Calculated properties

Task: estimate the HSE06@PBE result for NaBiSe<sub>2</sub>(001) (space group Fd-3m) (9.1 Å film).
Answer: IP 5.21 eV

Q: What does DFT-PBEsol give for a 2D sheet of Bi<sub>4</sub>Sb<sub>2</sub>Te<sub>7</sub>S<sub>2</sub>?
A: The IP is 5.27 eV.

Task: estimate the PBE+D3(BJ) result for CuPt-type In<sub>0.5</sub>Ga<sub>0.5</sub>As(11-20) (10.4 Å film).
Answer: IP 4.87 eV

Task: estimate the DFT-PBEsol result for rutile ZnF<sub>2</sub>(001) (4.7 Å film).
Answer: IP 7.77 eV